DFT results

Within DFT (r2SCAN), Sc2MnCo3 [P63/mmc] is found to have an imaginary part of the interband dielectric function at 3 eV of 14 and an imaginary part of the interband dielectric function at 5 eV of 8.0. Within DFT (r2SCAN), YSc6Mg [P-6m2] is found to have an imaginary part of the interband dielectric function at 3 eV of 8.7 and an imaginary part of the interband dielectric function at 5 eV of 4.0. MgCu6Al6 [Immm] was studied in DFT (r2SCAN), where its imaginary part of the interband dielectric function at 0.5 eV equals 121, its imaginary part of the interband dielectric function at 0.75 eV equals 70, its imaginary part of the interband dielectric function at 1 eV equals 54, its imaginary part of the interband dielectric function at 1.25 eV equals 38, its imaginary part of the interband dielectric function at 1.5 eV equals 29 and its imaginary part of the interband dielectric function at 2 eV equals 26. TaCoRh [P63/mmc] was studied in DFT (r2SCAN), where its imaginary part of the interband dielectric function at 3 eV equals 24 and its imaginary part of the interband dielectric function at 5 eV equals 12.